{"formula": "trigonal LaZrPO₆", "sg": "P312, #149", "xc": "DFT (PBEsol)", "bulk modulus B0 [GPa]": 159}
{"formula": "monoclinic LuGdO₄", "sg": "Cm, #8", "xc": "hybrid DFT (HSE06)", "remark": "doubtful: it includes the strain energy of another functional's geometry", "ΔEf [eV per atom]": -2.98}
{"formula": "orthorhombic Mn₂Co₃Al", "sg": "Cmmm, #65", "case": "+1.5% isotropic strain within the (100) plane", "xc": "DFT (PBEsol)", "remark": "without LO-TO splitting", "maximum zone-center phonon frequency (no LO-TO splitting) [1/cm]": 384}
{"formula": "cubic MgRh₂Ga", "sg": "Fm3̄m, #225", "case": "keeping the MgRh₂Si lattice", "xc": "DFT (r2SCAN)", "avg. NN distance rNN [Å]": 2.577, "⟨d⟩ from the Ga site to its 8 NNs [Å]": 2.577}